DFT results

## KGdYCl4 [P1]
r²SCAN results
bulk modulus K: 31 GPa

## MgFe7V4O16 [P2/m]
r²SCAN results
bulk modulus K: 196 GPa

## NaCo2O4 (sodium cobalt oxide) [I4_1/amd]
r2SCAN+U results
bulk modulus K: 157 GPa

## V3BO [Cmcm]
GGA-PBEsol results
bulk modulus K: 268 GPa

## LiFe(SO4)F [P-1]
r2SCAN+U results
bulk modulus K: 78 GPa

## Li2NiMn2AlO8 [C2/m]
r2SCAN+U results
bulk modulus K: 148 GPa

## Hg2CdF6 [Cmce]
r²SCAN results
bulk modulus K: 71 GPa

## ScSBr [Pmmn]
r2SCAN+rVV10 results
bulk modulus K: 29 GPa

## ScZrMn3Co [P63mc]
r²SCAN results
bulk modulus K: 95 GPa

## Ba2AgO3 [Immm]
r²SCAN results
bulk modulus K: 86 GPa

## antiperovskite Mn3GaC [Pm-3m]
GGA-PBEsol results
bulk modulus K: 240 GPa

## BaSrAuN [Cmcm]
r2SCAN+rVV10 results
bulk modulus K: 49 GPa